Computed values

Calculations on Au6Cu5Sb (P2/m) with DFT (r2SCAN) yield a 3d-projected local density of states at the Fermi level per eV per copper atom of 0.10, a 5d-projected local density of states at the Fermi level per eV per gold atom of 0.085, a 5s-projected local density of states at the Fermi level per eV per antimony atom of 0.062 and a 5p-projected local density of states at the Fermi level per eV per antimony atom of 0.51.
Calculations on CaLaRhGe2 (C2/m) with DFT (r2SCAN) yield a ⟨V_Bader⟩(Ca) of 14.8 Å3, a ⟨V_Bader⟩(La) of 22.6 Å3, a ⟨V_Bader⟩(Rh) of 24.8 Å3 and a ⟨V_Bader⟩(Ge) of 27.0 Å3.
Calculations on ZnPt2Sc (I4/mmm) with DFT (r2SCAN) yield an imaginary part of the interband dielectric function at 3 eV of 14 and an imaginary part of the interband dielectric function at 5 eV of 8.7.
With DFT (r2SCAN), we obtain for ZrHfLa2P4 (P2/m) a calculated E_g (with SOC) of 0.00 eV.